DFT results

## AuIrS2 (space group R-3m)
DFT (r2SCAN) results
V/N: 19.2 Å³/atom

## WBe₂(001) surface (space group I4/mmm, no. 139)
DFT (r2SCAN) results
E_vac − EF: 3.48 eV

## InWO₄(311̄) surface (space group C2/m, no. 12)
r²SCAN+U results
remark: perhaps lowered by a distortion
surface energy: 0.85 J m⁻²

## RbTlAl2O4 (space group Pbca)
DFT (r2SCAN) results
crystal density: 5.47 g/cm^3
energy relative to competing phases: 2 meV/atom
cohesion energy: 5.23 eV atom⁻¹